HgSiF6 in #148
functional: GGA-PBEsol
modulus of rigidity (Hill average): 13.75 GPa
polycrystalline Young's modulus (Hill): 34.87 GPa
elastic constant C11: 40.63 GPa
elastic constant C12: 6.43 GPa
elastic constant C13: 21.83 GPa

ordered KMg0.5Cd0.5As in #115
functional: GGA-PBEsol
modulus of rigidity (Hill average): 18.61 GPa
polycrystalline Young's modulus (Hill): 46.00 GPa
elastic constant C11: 69.96 GPa
elastic constant C12: 9.55 GPa
elastic constant C13: 16.05 GPa

Fe2Ni3Pd in P4/mmm
functional: SevenNet-l3i5 (machine-learned potential)
modulus of rigidity (Hill average): 67.73 GPa
polycrystalline Young's modulus (Hill): 182.5 GPa
elastic constant C11: 299.8 GPa
elastic constant C12: 86.48 GPa
elastic constant C13: 190.1 GPa
elastic constant C33: 321.1 GPa

InAu2Cu in #123
functional: PET-OMat-S (machine-learned potential)
modulus of rigidity (Hill average): 19.40 GPa
polycrystalline Young's modulus (Hill): 54.78 GPa
elastic constant C11: 128.4 GPa
elastic constant C12: 83.96 GPa
elastic constant C13: 95.55 GPa
elastic constant C33: 129.6 GPa

Mn3MgSeSTe2 in #6
functional: MACE-MPA-0 (machine-learned potential)
remark: not the ground state
modulus of rigidity (Hill average): 14.79 GPa
polycrystalline Young's modulus (Hill): 39.89 GPa
Poisson's ratio (Voigt–Reuss–Hill average): 0.349
isotropic aggregate V_P: 3.977 km s⁻¹
isotropic aggregate V_S: 1.916 km s⁻¹
elastic Debye temperature θ_D: 209.6 K

Pd2SrSb in #166
functional: PET-OMAD-S (machine-learned potential)
modulus of rigidity (Hill average): 30.91 GPa
polycrystalline Young's modulus (Hill): 79.30 GPa
elastic constant C11: 151.4 GPa
elastic constant C12: 58.25 GPa
elastic constant C13: 22.80 GPa
elastic constant C33: 78.95 GPa

Zn3Hg2Be2Te7 in #160
functional: PET-OMat-S (machine-learned potential)
modulus of rigidity (Hill average): 18.50 GPa
polycrystalline Young's modulus (Hill): 48.42 GPa
elastic constant C11: 67.14 GPa
elastic constant C12: 27.04 GPa
elastic constant C13: 26.82 GPa
elastic constant C33: 86.33 GPa

PtTiSi in #189
functional: GGA-PBEsol
modulus of rigidity (Hill average): 101.0 GPa
polycrystalline Young's modulus (Hill): 260.4 GPa
structural energy difference relative to the Pnma form: 46.97 meV/atom
Poisson's ratio (Voigt–Reuss–Hill average): 0.288
isotropic aggregate V_P: 5.752 km s⁻¹
isotropic aggregate V_S: 3.136 km s⁻¹